First-principles data

rSCAN predicts that WRu<sub>3</sub> (P6<sub>3</sub>/mmc, #194) has a DOS within ~0.2 eV of E<sub>F</sub> of 0.993 states/eV per atom.
PBE+D3(BJ) gives SnMoS<sub>2</sub>Se<sub>2</sub> (P3m1, #156) a DOS within ~0.2 eV of E<sub>F</sub> of 0.247 states/eV per atom.